V4NiPd (space group Cmmm) was studied in r2SCAN meta-GGA (remark: without LO-TO splitting), where its highest optical phonon frequency at Γ equals 310 1/cm.
BaCaMgTe3 (space group Cmcm, orthorhombic) (-1.5% equibiaxial strain in (100)) was studied in HSE06 hybrid DFT, where its theoretical direct band gap equals 2.267 eV.
Within vdW-DF-cx, InGaSe2 (space group I4/mcm) (on the lattice of InGaTe2) is found to have a theoretical direct band gap of 0.177 eV.
HfZrCSe (space group P6_3mc, hexagonal) was studied in PET-MAD-S 1.6 (machine-learned potential), where its elastic stiffness c44 equals 122.0 GPa, its VRH Poisson's ratio equals 0.211, its longitudinal sound speed in the polycrystalline material equals 5.643 km s⁻¹, its isotropic aggregate VS equals 3.415 km s⁻¹ and its elastic Debye temperature θD equals 444.8 K.